Simulation summary

Ni(NH3)2C2O4 (space group C2/c) / r²SCAN+U+rVV10 / average Ni Bader charge: 1.32 e / average C Bader charge: 1.73 e / average O Bader charge: -1.25 e / average N Bader charge: -1.18 e / average H Bader charge: 0.43 e
Y2PdAu (space group P4/mmm) / r²SCAN / density of states at the Fermi level with spin-orbit coupling: 0.63 per eV per atom
SrCa(SO4)2 (space group No. 164) / r²SCAN / shear elastic modulus: 26.5 GPa / Young's modulus E: 69.9 GPa / Poisson ratio: 0.32 / mass density: 2.99 g/cc / bulk modulus: 63.3 GPa / AU: 2.3
Ti4NbAl3 (space group No. 123) / r²SCAN / plasma energy: 2.07 eV / rms band velocity at the Fermi level: 2.51 ×10⁵ m/s / ρ·λ: 29.2 ×10⁻¹⁶ Ω m² / ωp,min: 1.45 eV / largest principal value of ωp: 2.32 eV / figure of merit ρλ along the optimal transport axis: 23.5 ×10⁻¹⁶ Ω m²